{"compound": "tetragonal Hf2N4Y", "space_group": "No. 122", "method": "r²SCAN", "ΔE_f [eV atom⁻¹]": -1.5}
{"compound": "Ni4Cu7Zn", "space_group": "P63", "method": "r²SCAN", "remark": "the magnetic order is undecided", "maximum magnetic moment on an individual atom [μ_B]": 0.42, "spontaneous magnetization [T]": 0.10, "absolute DOS spin polarization at E_F [%]": 23, "energy of the lowest non-ferromagnetic order relative to the ferromagnetic state [meV per magnetic atom]": 1}
{"compound": "rhombohedral Ge3MnNi4O12", "space_group": "No. 148", "method": "r2SCAN+U", "maximum magnetic moment on an individual atom [μ_B]": 2.56, "spontaneous magnetization [T]": 0.30, "energy of the lowest non-ferromagnetic order relative to the ferromagnetic state [meV per magnetic atom]": -27}
{"compound": "monoclinic Al2Li2O12Si3Ti", "space_group": "No. 4", "method": "r²SCAN", "mean atomic volume [Å³ per atom]": 14}
{"compound": "ZnSnGeO5", "space_group": "Pnnm", "method": "r²SCAN", "calculated bandgap energy [eV]": 1.4}
{"compound": "Mn4Si7", "space_group": "P-4c2", "experimental value": "band gap 0.6 eV (from intrinsic conduction above 500 C, compositions MnSi1.73 to MnSi1.75)", "method": "HSE", "calculated bandgap energy [eV]": 0.9}
{"compound": "monoclinic O8SrV4", "space_group": "No. 12", "method": "r2SCAN+U", "modulus of rigidity (G) [GPa]": 40, "modulus of elasticity [GPa]": 104}
{"compound": "Ge2Si13", "space_group": "P21/m", "method": "HSE", "mean atomic volume [Å³ per atom]": 21}
{"compound": "orthorhombic Al4Cs2NiSi2", "space_group": "No. 68", "method": "r2SCAN+rVV10", "ρ_calc [g/cm3]": 3.82, "ΔE vs. competing phases [meV per atom]": 105, "cohesive energy (E_coh) [eV atom⁻¹]": 3.62, "D(E_F) [per eV per atom]": 0.32}
{"compound": "tetragonal Nb2ReV", "space_group": "No. 123", "system": "spin polarisation off", "method": "r²SCAN", "ρ_calc [g/cm3]": 11.03, "cohesive energy (E_coh) [eV atom⁻¹]": 6.42, "D(E_F) [per eV per atom]": 0.837}
{"compound": "BaSrCeO4", "space_group": "Pnma", "method": "r2SCANh", "calculated minimum direct energy gap [eV]": 3.05, "ρ_calc [g/cm3]": 5.92, "ΔE vs. competing phases [meV per atom]": 53}
{"compound": "rhombohedral ordered CaSe0.5S0.5", "space_group": "No. 160", "method": "r2SCAN+rVV10", "ΔE_f [eV atom⁻¹]": -2.4}
{"compound": "RbCuO", "space_group": "I4/mmm", "method": "r²SCAN", "calculated minimum direct energy gap [eV]": 1.51}
{"compound": "tetragonal Cu4HfSi2", "space_group": "No. 136", "method": "r²SCAN", "modulus of rigidity (G) [GPa]": 71, "modulus of elasticity [GPa]": 186}
{"compound": "orthorhombic Ga2Li3O6Tl", "space_group": "No. 26", "method": "HSE", "calculated bandgap energy [eV]": 2.3}
{"compound": "tetragonal AgCdCuGaS4(102)", "space_group": "No. 82", "system": "slab: large", "method": "RPBE", "RPBE adsorption energy of COOH [eV]": -0.77, "RPBE adsorption energy of HCOO [eV]": -0.37, "RPBE adsorption energy difference (COOH minus HCOO) [eV]": -0.40}